{"compound": "Au2Cu2Sn", "space_group": "I4mm, No. 107", "method": "vdW-DF-cx", "remark": "doubtful: it relaxed to a cell whose proportions differ from the given one's by over 8%", "density of states within about 0.2 eV of the Fermi level [states/eV per atom]": 0.284}